First-principles data

* LiHgZn2F8 (#65): r2SCAN mean Bader charge (Li) 0.93 e, mean Bader charge (Hg) 1.60 e, mean Bader charge (Zn) 1.55 e, mean Bader charge (F) -0.70 e
* Mg2RhIn2 (I41/amd): r2SCAN mean Bader charge (Mg) 1.45 e, mean Bader charge (Rh) -1.81 e, mean Bader charge (In) -0.55 e
* Ag2ZnGa3 (Pmm2): r2SCAN mean Bader charge (Ag) -0.14 e, mean Bader charge (Zn) 0.13 e, mean Bader charge (Ga) 0.05 e
* Nb3W2Mo (#65): r2SCAN mean Bader charge (Nb) 0.65 e, mean Bader charge (W) -0.73 e, mean Bader charge (Mo) -0.48 e
* NdCuSi (#194): r2SCAN mean Bader charge (Nd) 1.58 e, mean Bader charge (Cu) -0.55 e, mean Bader charge (Si) -1.03 e
* SrAu2Sn2 (P4/nmm): r2SCAN mean Bader charge (Sr) 1.46 e, mean Bader charge (Au) -1.03 e, mean Bader charge (Sn) 0.30 e
* KTlAgCl4 (#63): r²SCAN+rVV10 mean Bader charge (K) 0.88 e, mean Bader charge (Tl) 0.79 e, mean Bader charge (Ag) 0.83 e, mean Bader charge (Cl) -0.62 e
* clathrate-I Na4Si23: r2SCAN mean Bader charge (Na) 0.84 e, mean Bader charge (Si) -0.15 e